DFT results

Within DFT-HSE06, a lead atom occupying an indium lattice site (site 2 of 5) in In5AlAs4Sb2 (P3m1) (1 in every 15 substituted) is found to have a theoretical gap between filled and empty levels of 0.000 eV. Sb substituting for P (site 2 of 3) in GaAlNP (Cm) (1 in 9) was studied in r2SCAN+D3(BJ)-ATM, where its theoretical gap between filled and empty levels equals 0.000 eV. A neutral vacant indium site (site 2 of 2) in In3AlAs2Sb2 (Fmm2) (32-atom supercell) was studied in DFT-HSE06, where its theoretical gap between filled and empty levels equals 0.000 eV. Within DFT-HSE06, a neutral P vacancy (site 2 of 2) in In8N3P2As3 (Pm) (32-atom cell) is found to have a theoretical gap between filled and empty levels of 0.000 eV. Within PBE0, Sr substituting for Ba in BaV3O8 (P21/m) (1 in 4) is found to have a theoretical gap between filled and empty levels of 3.553 eV, a net spin moment of the cell of 4 μB and a largest spin moment on one atom of 0.766 μB. A selenium atom occupying a phosphorus lattice site in KMoPO5Cl (P4/nmm) (1 in every 4 substituted) was studied in DFT-HSE06, where its theoretical gap between filled and empty levels equals 2.478 eV and its net spin moment of the cell equals 3 μB. A copper atom occupying a tungsten lattice site in hexagonal WO3 (P6/mmm) (Cu doping level: 16.7%) was studied in DFT (LDA) (remark: doubtful: a missing or small moment may come from starting with too little spin, or none), where its theoretical gap between filled and empty levels equals 0.000 eV. Within DFT-PBEsol, CuWO3F2 (P2_1/m) is found to have a theoretical gap between filled and empty levels of 0.647 eV. A lutetium atom occupying a bismuth lattice site (3-fold site) in laitakarite (Bi4Se3) (1 in every 16 substituted) was studied in HSE06+D3(BJ), where its theoretical gap between filled and empty levels equals 0.000 eV. Within B3LYP, a bismuth atom occupying a silicon lattice site in Ba2CuSi2O7 (P-42_1m) (1 in every 8 substituted) is found to have a theoretical gap between filled and empty levels of 2.297 eV, a net spin moment of the cell of 5 μB and a largest spin moment on one atom of 0.751 μB. Within DFT-HSE06, an indium atom occupying a germanium lattice site (site 5 of 8) in Sn3Ge8Si (Pmm2) (1 in every 16 substituted) is found to have a theoretical gap between filled and empty levels of 0.000 eV. Neutral carbon in an interstitial position in Ti4SnTe8 (R-3m) (26-atom supercell) was studied in HISS, where its theoretical gap between filled and empty levels equals 0.000 eV.